Calculated properties

| Formula | Symmetry | System | Theory | Remark | Isotropic part of the ²⁹Si hyperfine tensor [MHz] | Anisotropic part b of the silicon-29 hyperfine interaction (where A∥ = a + 2b) [MHz] |
|---|---|---|---|---|---|---|
| diamond cubic Si | Fd-3m | sulfur–gallium complex (S_{Si}–Ga_{Si}), charge 0, spin 1/2, about C3v symmetry, nucleus: Si with 4 Si at 2.35 to 2.37 Å, 3.78 Å from the atom with the most spin, mean of 6 alike | PBEsol on HSE06 geometries | probably depends on the cell's size; the isotropic part lacks core polarization | -14.7 | -0.71 |
| 4H-SiC | - | nitrogen–magnesium complex (N_{C}–Mg_{Si}), 4H polytype, charge 0, spin 1/2, on the hexagonal site of C and the quasi-cubic site of Si, about C1 symmetry, nucleus: Si with 4 C at 1.85 to 1.89 Å, 1.85 Å from the atom with the most spin | DFT-HSE06 | the isotropic part lacks core polarization | 29.4 | 0.44 |
| Si2N2O | Cmc21 | vanadium (V, which isn't a vacancy) on Si's site, charge -1, spin 1, about C1 symmetry, nucleus: Si with 1 O at 1.63 Å and 3 N at 1.67 to 1.74 Å, 3.0 Å from the atom with the most spin | PBEsol on HSE06 geometries | the isotropic part lacks core polarization | -15.2 | -0.84 |
| β-Si3N4 | - | titanium–silicon complex (Ti_{Si}–Si_{N}), charge 0, spin 1/2, on the N site with 3 Si at a mean 1.73 Å, about Cs symmetry, nucleus: Si with 3 N at 1.78 to 1.79 Å, 2.5 Å from the atom with the most spin | DFT-HSE06 | the isotropic part lacks core polarization | 73.5 | 1.85 |
| zinc-blende Si0.5Ge0.5 | F-43m | chromium incorporated on the silicon sublattice (Cr_{Si}), an ordered alloy, charge 0, spin 1, about Td symmetry, nucleus: Si with 4 Ge at 2.40 Å, 5.53 Å from the atom with the most spin, mean of 6 alike | DD-PBE0 on HSE06 geometries | may be spin-contaminated; the isotropic part lacks core polarization | -0.27 | -0.15 |